Calculated properties

formula; symmetry; system; theory; remark; result
a single Pd adatom at an A step (with a square microfacet) of Al(111); -; -; transition-state theory on RPBE with r2SCAN+rVV10's prefactor; "the same calculation in r2SCAN+rVV10 missed its lab check on barriers; the adatom is metastable, as it's lower once it enters or rearranges the surface; the prefactor is assumed, and may be tenfold off; only a scale, as the barrier is under 3 kT"; "Γ_ex per path for step descent at 25 °C 7.9e+11 s⁻¹; Γ_ex per path for step descent at 100 °C 1e+12 s⁻¹; Γ_ex per path for step descent at 250 °C 1.3e+12 s⁻¹; Γ_ex per path for step descent at 400 °C 1.5e+12 s⁻¹"
TiN(111), with a full layer of NH in the places of the next N; -; one impact of a neutral 25 eV Ar atom, incident along the normal, on a line that passes 1.44 Å from H 1.0 Å above the top and 1.54 Å from H 1.0 Å above the top, slab at 0 K, depths below the host's highest atom, negative above it; r2SCAN molecular dynamics; one trajectory, not a mean; "potential energy change ΔV at 1.2 fs along the trajectory -0.03 eV; potential energy change ΔV at 7.1 fs along the trajectory 0.03 eV; potential energy change ΔV at 13 fs along the trajectory 0.64 eV; potential energy change ΔV at 19 fs along the trajectory 2.84 eV; potential energy change ΔV at 26.6 fs along the trajectory 8.13 eV; potential energy change ΔV at 36.8 fs along the trajectory 16.95 eV"
ZrB2; P6/mmm, No. 191; Rh diffusing by the vacancy mechanism, on Zr's site, paired with a vacancy of Zr; r2SCAN; "not checked against measurements; activation energies built on it missed their lab check"; "E_m in the (001) plane 4.54 eV; highest transition-state energy among the impurity hops, referenced to the ground-state impurity–vacancy complex 2.33 eV"
W(110) (clean surface); -; "surface W atom (bonded to 10 W, and to C and Ni of the adsorbate; level with the adsorbate-free surface's top heavy atom; one of 2 alike) beside the adsorbed product of the step Ni(CO)4 → Ni(CO)3* + CO*, coverage 0.88 per nm²"; RPBE ΔSCF on r2SCAN+rVV10 geometries; "its lab check passed, but had no case like this; the product may have lower forms"; "W 4f7/2 core-level binding energy relative to E_F (calibrated against one experimental peak) 31.16 eV; ΔBE(W 4f7/2) vs. the substrate peak -0.23 eV"